Simulation summary

amorphous W52B40Hf8 / r2SCAN meta-GGA (remark: a learned potential made the glass) / harmonic vibrational heat capacity per unit mass at 100 K 0.0986 J/(g K) / harmonic vibrational heat capacity per unit mass at 150 K 0.128 J/(g K) / harmonic vibrational heat capacity per unit mass at 200 K 0.148 J/(g K) / harmonic vibrational heat capacity per unit mass at 250 K 0.164 J/(g K) / harmonic vibrational heat capacity per unit mass at 300 K 0.176 J/(g K) / harmonic vibrational heat capacity per unit mass at 400 K 0.191 J/(g K)
non-crystalline (SnO$_{2}$)$_{0.568}$(In$_{2}$O$_{3}$)$_{0.167}$(HfO$_{2}$)$_{0.198}$(Ga$_{2}$O$_{3}$)$_{0.068}$ / r2SCAN+rVV10 (remark: a learned potential made the glass) / harmonic vibrational heat capacity per unit mass at 100 K 0.151 J/(g K) / harmonic vibrational heat capacity per unit mass at 150 K 0.224 J/(g K) / harmonic vibrational heat capacity per unit mass at 200 K 0.281 J/(g K) / harmonic vibrational heat capacity per unit mass at 250 K 0.323 J/(g K) / harmonic vibrational heat capacity per unit mass at 300 K 0.354 J/(g K) / harmonic vibrational heat capacity per unit mass at 400 K 0.394 J/(g K)
amorphous W76P24 / r2SCAN meta-GGA (remark: a learned potential made the glass) / harmonic vibrational heat capacity per unit mass at 500 K 0.164 J/(g K) / harmonic vibrational heat capacity per unit mass at 600 K 0.166 J/(g K)
amorphous Zr55Ta25Si20 / r2SCAN meta-GGA (remark: a learned potential made the glass) / harmonic vibrational heat capacity per unit mass at 100 K 0.159 J/(g K) / harmonic vibrational heat capacity per unit mass at 150 K 0.196 J/(g K) / harmonic vibrational heat capacity per unit mass at 200 K 0.215 J/(g K) / harmonic vibrational heat capacity per unit mass at 250 K 0.225 J/(g K) / harmonic vibrational heat capacity per unit mass at 300 K 0.231 J/(g K) / harmonic vibrational heat capacity per unit mass at 400 K 0.238 J/(g K)
non-crystalline As$_{40}$Se$_{10}$S$_{50}$ (at.%) / r2SCAN+rVV10 (remark: a learned potential made the glass) / harmonic vibrational heat capacity per unit mass at 100 K 0.270 J/(g K) / harmonic vibrational heat capacity per unit mass at 150 K 0.341 J/(g K) / harmonic vibrational heat capacity per unit mass at 200 K 0.383 J/(g K) / harmonic vibrational heat capacity per unit mass at 250 K 0.407 J/(g K) / harmonic vibrational heat capacity per unit mass at 300 K 0.423 J/(g K) / harmonic vibrational heat capacity per unit mass at 400 K 0.439 J/(g K)
non-crystalline SiO$_{0.348}$N$_{1.101}$ / r2SCAN+rVV10 (remark: a learned potential made the glass) / harmonic vibrational heat capacity per unit mass at 100 K 0.170 J/(g K) / harmonic vibrational heat capacity per unit mass at 150 K 0.321 J/(g K) / harmonic vibrational heat capacity per unit mass at 200 K 0.461 J/(g K) / harmonic vibrational heat capacity per unit mass at 250 K 0.586 J/(g K) / harmonic vibrational heat capacity per unit mass at 300 K 0.691 J/(g K) / harmonic vibrational heat capacity per unit mass at 400 K 0.851 J/(g K)
amorphous Hf80Al20 oxide / r2SCAN+rVV10 (remark: a learned potential made the glass) / harmonic vibrational heat capacity per unit mass at 100 K 0.120 J/(g K) / harmonic vibrational heat capacity per unit mass at 150 K 0.181 J/(g K) / harmonic vibrational heat capacity per unit mass at 200 K 0.232 J/(g K) / harmonic vibrational heat capacity per unit mass at 250 K 0.270 J/(g K) / harmonic vibrational heat capacity per unit mass at 300 K 0.299 J/(g K) / harmonic vibrational heat capacity per unit mass at 400 K 0.337 J/(g K)
non-crystalline (Al$_{2}$O$_{3}$)$_{0.6}$(TiO$_{2}$)$_{0.4}$ / r2SCAN+rVV10 (remark: a learned potential made the glass) / harmonic vibrational heat capacity per unit mass at 100 K 0.217 J/(g K) / harmonic vibrational heat capacity per unit mass at 150 K 0.386 J/(g K) / harmonic vibrational heat capacity per unit mass at 200 K 0.534 J/(g K) / harmonic vibrational heat capacity per unit mass at 250 K 0.653 J/(g K) / harmonic vibrational heat capacity per unit mass at 300 K 0.747 J/(g K) / harmonic vibrational heat capacity per unit mass at 400 K 0.873 J/(g K)
amorphous Co71B16Nb13 / r2SCAN meta-GGA (remark: a learned potential made the glass) / harmonic vibrational heat capacity per unit mass at 500 K 0.426 J/(g K) / harmonic vibrational heat capacity per unit mass at 600 K 0.432 J/(g K)
a-Fe$_{76}$Ta$_{8}$B$_{16}$ (at.%) / r2SCAN meta-GGA (remark: a learned potential made the glass) / harmonic vibrational heat capacity per unit mass at 100 K 0.202 J/(g K) / harmonic vibrational heat capacity per unit mass at 150 K 0.280 J/(g K) / harmonic vibrational heat capacity per unit mass at 200 K 0.326 J/(g K) / harmonic vibrational heat capacity per unit mass at 250 K 0.354 J/(g K) / harmonic vibrational heat capacity per unit mass at 300 K 0.372 J/(g K) / harmonic vibrational heat capacity per unit mass at 400 K 0.393 J/(g K)
non-crystalline Hf$_{0.46}$Zr$_{0.34}$Mg$_{0.12}$Sr$_{0.08}$O$_{1.643}$N$_{0.105}$ / r2SCAN+rVV10 (remark: a learned potential made the glass) / harmonic vibrational heat capacity per unit mass at 500 K 0.407 J/(g K) / harmonic vibrational heat capacity per unit mass at 600 K 0.420 J/(g K)
non-crystalline Ge$_{39}$Se$_{61}$ (at.%) / r2SCAN+rVV10 (remark: a learned potential made the glass) / harmonic vibrational heat capacity per unit mass at 500 K 0.319 J/(g K) / harmonic vibrational heat capacity per unit mass at 600 K 0.321 J/(g K)
non-crystalline ZrO$_{2}$–HfO$_{2}$ (79 mol% ZrO$_{2}$, 21 mol% HfO$_{2}$) / r2SCAN+rVV10 (remark: a learned potential made the glass) / harmonic vibrational heat capacity per unit mass at 100 K 0.156 J/(g K) / harmonic vibrational heat capacity per unit mass at 150 K 0.244 J/(g K) / harmonic vibrational heat capacity per unit mass at 200 K 0.313 J/(g K) / harmonic vibrational heat capacity per unit mass at 250 K 0.364 J/(g K) / harmonic vibrational heat capacity per unit mass at 300 K 0.401 J/(g K) / harmonic vibrational heat capacity per unit mass at 400 K 0.447 J/(g K)
amorphous Sn57In20Si14Zn9 oxide / r2SCAN+rVV10 (remark: a learned potential made the glass) / harmonic vibrational heat capacity per unit mass at 500 K 0.477 J/(g K) / harmonic vibrational heat capacity per unit mass at 600 K 0.495 J/(g K)
non-crystalline As$_{11}$Te$_{50}$Se$_{39}$ (at.%) / r2SCAN+rVV10 (remark: a learned potential made the glass) / harmonic vibrational heat capacity per unit mass at 100 K 0.193 J/(g K) / harmonic vibrational heat capacity per unit mass at 150 K 0.216 J/(g K) / harmonic vibrational heat capacity per unit mass at 200 K 0.227 J/(g K) / harmonic vibrational heat capacity per unit mass at 250 K 0.232 J/(g K) / harmonic vibrational heat capacity per unit mass at 300 K 0.235 J/(g K) / harmonic vibrational heat capacity per unit mass at 400 K 0.238 J/(g K)
non-crystalline (SiO$_{2}$)$_{0.824}$(P$_{2}$O$_{5}$)$_{0.176}$ / r2SCAN+rVV10 (remark: a learned potential made the glass) / harmonic vibrational heat capacity per unit mass at 100 K 0.264 J/(g K) / harmonic vibrational heat capacity per unit mass at 150 K 0.411 J/(g K) / harmonic vibrational heat capacity per unit mass at 200 K 0.536 J/(g K) / harmonic vibrational heat capacity per unit mass at 250 K 0.641 J/(g K) / harmonic vibrational heat capacity per unit mass at 300 K 0.730 J/(g K) / harmonic vibrational heat capacity per unit mass at 400 K 0.867 J/(g K)